Within rev-vdW-DF2, the formation of SiH3SiH2SiH2* and HCl* from Si3H8* and Cl* on the Si-terminated (021) surface of C49-TiSi2 (lattice constants a < c < b) (remark: not checked against measurements; an adsorbate has partly split) is found to have a reaction energy relative to isolated adsorbed species, without coadsorbate interactions of 0.91 eV.
Within hybrid DFT (HSE06), carbon in an interstitial position in α-quartz SiO2 (total magnetic moment 0 μB for q = 0 and 1 μB for q = -1) is found to have a generalized coordinate change ΔQ, charge states 0/-1 of 5.70 amu^½ Å and a largest shift in atomic position between the relaxed 0 and -1 charge states of 0.63 Å.
Within ωB97M-V//ωB97X-D3(BJ), the gas-phase dissociative ionization e⁻ + Ir(iPr-amd)(CO) → Ir(CO) + iPr-amd⁺ (rearranged) + 2 e⁻ (iPr-amd: N,N'-diisopropylacetamidinato) (remark: not checked against measurements) is found to have a thermochemical threshold at 0 K of 9.11 eV.
Within r²SCAN+rVV10, polar orthorhombic (Pca21) HfO2 with Ti on 3.12% of the cation sites (stress-free, one quasi-random Hf31TiO64 cell) is found to have an effective CN of Ti of 6.1, an average first-shell bond length of Ti of 2.027 Å, an effective CN of Hf of 6.8, an average first-shell bond length of Hf of 2.130 Å, an effective CN of O of 3.4 and an average first-shell bond length of O of 2.125 Å.
Within hybrid DFT (HSE06), a phosphorus monovacancy in GaP (lowest-energy configuration for each charge state) (remark: not checked against measurements) is found to have a diagonal component of the isotropic elastic dipole tensor, P_11 = P_22 = P_33 (charge state +3, E_F at VBM, positive for lattice expansion) of 12.2 eV.
Interstitial B in zinc-blende SiGe (F-43m) (an ordered alloy, in the lowest form on its migration path) was studied in DFT (r2SCAN) (remark: a rival form or path lies close; not checked against measurements), where its charge-state +1 relaxation volume, Fermi level pinned to the valence band edge equals 15.7 Å³ and its relaxation volume at charge +1, Fermi level at the bottom of the conduction band equals 12.9 Å³.
the gas-phase reaction TiCl(OH)3 → Ti(OH)3 + Cl was studied in CCSD(T)//PBE0-D3(BJ), where its ΔH_diss(298 K) of the bond equals 405.3 kJ mol⁻¹.
B on C's site at the Frank partial of interstitial type in C (Fd-3m) (Burgers vector 1/3⟨111⟩, line along ⟨110⟩, fault plane (111), core structure: 5/7 ring, with every atom fourfold, one defect per 10.1 Å of line) was studied in DFT (r2SCAN), where its shortest interatomic distance from B in the bulk crystal (charge state -1) equals 1.58 Å and its Löwdin charge of B in the bulk, charge state -1 equals -0.03 e.